Calculated properties

| formula | symmetry | method | result |
|---|---|---|---|
| ordered RaTe$_{0.5}$S$_{0.5}$ | R$\bar{3}$m | r2SCAN+rVV10 | size of the S NMR quadrupolar coupling C$_{Q}$ 1.29 MHz; S NQR frequency ν$_{NQR}$ (highest line) 0.646 MHz |
| Rb$_{2}$K$_{2}$RhO$_{4}$ | C2/m | r2SCAN | size of the K NMR quadrupolar coupling C$_{Q}$ 5.22 MHz; K NQR frequency ν$_{NQR}$ (highest line) 2.62 MHz; electric field gradient V$_{zz}$ at Rh 12.8 ×10²¹ V/m²; η of the EFG at Rh 0.01; electric field gradient V$_{zz}$ at O -7.44 ×10²¹ V/m²; η of the EFG at O 0.13 |
| CaRu$_{2}$As$_{2}$ | I4/mmm | r2SCAN | size of the Ru NMR quadrupolar coupling C$_{Q}$ 18.4 MHz; Ru NQR frequency ν$_{NQR}$ (highest line) 5.53 MHz; electric field gradient V$_{zz}$ at As 8.61 ×10²¹ V/m²; η of the EFG at As 0.00; size of the As NMR quadrupolar coupling C$_{Q}$ 64.7 MHz; As NQR frequency ν$_{NQR}$ (highest line) 32.4 MHz |
| La$_{5}$Ru$_{2}$Sb | I4/mcm | r2SCAN | size of the Sb NMR quadrupolar coupling C$_{Q}$ 12.1 MHz; Sb NQR frequency ν$_{NQR}$ (highest line) 3.62 MHz |
| MAX-phase Ta$_{2}$GaC | - | r2SCAN | size of the Ga NMR quadrupolar coupling C$_{Q}$ 53.0 MHz; Ga NQR frequency ν$_{NQR}$ (highest line) 26.5 MHz; electric field gradient V$_{zz}$ at C 0.18 ×10²¹ V/m²; η of the EFG at C 0.00 |
| MnCuAu$_{2}$ | P4/mmm | r2SCAN | size of the Cu NMR quadrupolar coupling C$_{Q}$ 4.69 MHz; Cu NQR frequency ν$_{NQR}$ (highest line) 2.35 MHz |
| Sr$_{2}$Pd$_{3}$InSn$_{4}$ | P$\bar{4}$m2 | r2SCAN | size of the In NMR quadrupolar coupling C$_{Q}$ 105 MHz; In NQR frequency ν$_{NQR}$ (highest line) 17.5 MHz |
| lithium gadolinium tetraphosphate (LiGdP$_{4}$O$_{12}$) | C2/c | r2SCAN | size of the Gd NMR quadrupolar coupling C$_{Q}$ 194 MHz; Gd NQR frequency ν$_{NQR}$ (highest line) 107 MHz |
| Y$_{4}$GaSbTe$_{2}$ | P2/m | r2SCAN+rVV10 | size of the Sb NMR quadrupolar coupling C$_{Q}$ 27.1 MHz; Sb NQR frequency ν$_{NQR}$ (highest line) 8.13 MHz |
| HfTiGa2 | P4/mmm | r2SCAN | size of the Ti NMR quadrupolar coupling C$_{Q}$ 18.8 MHz; Ti NQR frequency ν$_{NQR}$ (highest line) 4.02 MHz; electric field gradient V$_{zz}$ at Ga -9.18 ×10²¹ V/m²; η of the EFG at Ga 0.26; size of the Ga NMR quadrupolar coupling C$_{Q}$ 37.9 MHz; Ga NQR frequency ν$_{NQR}$ (highest line) 19.2 MHz |
| MgIn$_{6}$Bi$_{2}$ | C2/c | r2SCAN+rVV10 | size of the Bi NMR quadrupolar coupling C$_{Q}$ 280 MHz; Bi NQR frequency ν$_{NQR}$ (highest line) 46.2 MHz |
| Ba$_{2}$MgPt$_{2}$ | Immm | r2SCAN | size of the Mg NMR quadrupolar coupling C$_{Q}$ 13.7 MHz; Mg NQR frequency ν$_{NQR}$ (highest line) 3.64 MHz |
| La$_{2}$Ru$_{2}$Si$_{2}$C | C2/m | r2SCAN | size of the Ru NMR quadrupolar coupling C$_{Q}$ 31.0 MHz; Ru NQR frequency ν$_{NQR}$ (highest line) 9.04 MHz; electric field gradient V$_{zz}$ at Si 3.63 ×10²¹ V/m²; η of the EFG at Si 0.58; electric field gradient V$_{zz}$ at C -3.14 ×10²¹ V/m²; η of the EFG at C 0.21 |
| K2MoCl2F4 | C2/m | r2SCAN+U | size of the Mo NMR quadrupolar coupling C$_{Q}$ 3.70 MHz; Mo NQR frequency ν$_{NQR}$ (highest line) 1.08 MHz; electric field gradient V$_{zz}$ at Cl 11.8 ×10²¹ V/m²; η of the EFG at Cl 0.11; size of the Cl NMR quadrupolar coupling C$_{Q}$ 23.3 MHz; Cl NQR frequency ν$_{NQR}$ (highest line) 11.7 MHz |
| Ta$_{2}$MoSi$_{2}$ | P4/mbm | r2SCAN | size of the Mo NMR quadrupolar coupling C$_{Q}$ 2.11 MHz; Mo NQR frequency ν$_{NQR}$ (highest line) 0.633 MHz; electric field gradient V$_{zz}$ at Si 1.86 ×10²¹ V/m²; η of the EFG at Si 0.32 |
| Na2CuAsS4 | I-4 | r2SCAN | size of the As NMR quadrupolar coupling C$_{Q}$ 12.3 MHz; As NQR frequency ν$_{NQR}$ (highest line) 6.15 MHz; electric field gradient V$_{zz}$ at S 21.0 ×10²¹ V/m²; η of the EFG at S 0.14; size of the S NMR quadrupolar coupling C$_{Q}$ 35.2 MHz; S NQR frequency ν$_{NQR}$ (highest line) 17.6 MHz |
| Ti$_{2}$Au$_{8}$Zn | C2/m | r2SCAN | size of the Zn NMR quadrupolar coupling C$_{Q}$ 13.5 MHz; Zn NQR frequency ν$_{NQR}$ (highest line) 3.94 MHz |
| KBrF6 | R-3m | r2SCAN | size of the Br NMR quadrupolar coupling C$_{Q}$ 10.7 MHz; Br NQR frequency ν$_{NQR}$ (highest line) 5.36 MHz; electric field gradient V$_{zz}$ at F 20.1 ×10²¹ V/m²; η of the EFG at F 0.08 |
| Pt2NiAl | Cmmm | r2SCAN | size of the Al NMR quadrupolar coupling C$_{Q}$ 2.69 MHz; Al NQR frequency ν$_{NQR}$ (highest line) 0.756 MHz |
| Hf$_{4}$GaBi | I422 | r2SCAN | size of the Ga NMR quadrupolar coupling C$_{Q}$ 46.9 MHz; Ga NQR frequency ν$_{NQR}$ (highest line) 23.5 MHz; electric field gradient V$_{zz}$ at Bi 34.6 ×10²¹ V/m²; η of the EFG at Bi 0.00; size of the Bi NMR quadrupolar coupling C$_{Q}$ 353 MHz; Bi NQR frequency ν$_{NQR}$ (highest line) 58.9 MHz |
| TiTaGe$_{2}$As$_{2}$ | P4mm | r2SCAN | size of the Ta NMR quadrupolar coupling C$_{Q}$ 1047 MHz; Ta NQR frequency ν$_{NQR}$ (highest line) 224 MHz; electric field gradient V$_{zz}$ at Ge -12.4 ×10²¹ V/m²; η of the EFG at Ge 0.00; size of the Ge NMR quadrupolar coupling C$_{Q}$ 58.7 MHz; Ge NQR frequency ν$_{NQR}$ (highest line) 9.78 MHz |
| Zr$_{2}$VIr$_{3}$ | P6$_{3}$/mmc | r2SCAN | size of the V NMR quadrupolar coupling C$_{Q}$ 5.56 MHz; V NQR frequency ν$_{NQR}$ (highest line) 1.19 MHz |
| Ta$_{2}$NbO$_{7}$F | Cmmm | r2SCAN | size of the Nb NMR quadrupolar coupling C$_{Q}$ 136 MHz; Nb NQR frequency ν$_{NQR}$ (highest line) 21.7 MHz; electric field gradient V$_{zz}$ at F 14.2 ×10²¹ V/m²; η of the EFG at F 0.08 |
| sodalite-type Na$_{4}$Ga$_{3}$Ge$_{3}$O$_{12}$Cl | - | r2SCAN | size of the Ga NMR quadrupolar coupling C$_{Q}$ 1.94 MHz; Ga NQR frequency ν$_{NQR}$ (highest line) 0.968 MHz; electric field gradient V$_{zz}$ at Ge 0.37 ×10²¹ V/m²; η of the EFG at Ge 0.00; size of the Ge NMR quadrupolar coupling C$_{Q}$ 1.74 MHz; Ge NQR frequency ν$_{NQR}$ (highest line) 0.290 MHz |
| Na$_{3}$Ca$_{2}$YbBiSb$_{2}$ | Amm2 | r2SCAN+rVV10 | size of the Bi NMR quadrupolar coupling C$_{Q}$ 336 MHz; Bi NQR frequency ν$_{NQR}$ (highest line) 55.9 MHz; electric field gradient V$_{zz}$ at Sb 2.57 ×10²¹ V/m²; η of the EFG at Sb 0.58; size of the Sb NMR quadrupolar coupling C$_{Q}$ 33.7 MHz; Sb NQR frequency ν$_{NQR}$ (highest line) 9.56 MHz |
| MgNiGa$_{4}$ | Cmcm | r2SCAN | size of the Ni NMR quadrupolar coupling C$_{Q}$ 3.68 MHz; Ni NQR frequency ν$_{NQR}$ (highest line) 1.84 MHz |
| Ti$_{2}$TaCo | P4/mmm | r2SCAN | size of the Ta NMR quadrupolar coupling C$_{Q}$ 74.1 MHz; Ta NQR frequency ν$_{NQR}$ (highest line) 15.9 MHz; electric field gradient V$_{zz}$ at Co -0.80 ×10²¹ V/m²; η of the EFG at Co 0.00; size of the Co NMR quadrupolar coupling C$_{Q}$ 8.12 MHz; Co NQR frequency ν$_{NQR}$ (highest line) 1.74 MHz |
| rubidium copper trichloride (RbCuCl$_{3}$) | Pbcn | r2SCAN+U+rVV10 | size of the Cu NMR quadrupolar coupling C$_{Q}$ 83.9 MHz; Cu NQR frequency ν$_{NQR}$ (highest line) 42.6 MHz |
| C21H14FIO2S | P-1 | r2SCAN+rVV10 | size of the I NMR quadrupolar coupling C$_{Q}$ 1755 MHz; I NQR frequency ν$_{NQR}$ (highest line) 526 MHz; electric field gradient V$_{zz}$ at F 27.3 ×10²¹ V/m²; η of the EFG at F 0.20 |
| BaNdCo$_{2}$O$_{5}$ | P4/mmm | r2SCAN+U | size of the Co NMR quadrupolar coupling C$_{Q}$ 49.9 MHz; Co NQR frequency ν$_{NQR}$ (highest line) 10.7 MHz |
| Y3GeOS | P21/m | r2SCAN | size of the O NMR quadrupolar coupling C$_{Q}$ 0.274 MHz; O NQR frequency ν$_{NQR}$ (highest line) 0.082 MHz; electric field gradient V$_{zz}$ at S 0.55 ×10²¹ V/m²; η of the EFG at S 0.36; size of the S NMR quadrupolar coupling C$_{Q}$ 0.930 MHz; S NQR frequency ν$_{NQR}$ (highest line) 0.475 MHz |
| HfZr$_{2}$Ge$_{2}$ | P4/mbm | r2SCAN | size of the Zr NMR quadrupolar coupling C$_{Q}$ 4.76 MHz; Zr NQR frequency ν$_{NQR}$ (highest line) 1.39 MHz; electric field gradient V$_{zz}$ at Ge 7.16 ×10²¹ V/m²; η of the EFG at Ge 0.11; size of the Ge NMR quadrupolar coupling C$_{Q}$ 33.9 MHz; Ge NQR frequency ν$_{NQR}$ (highest line) 5.65 MHz |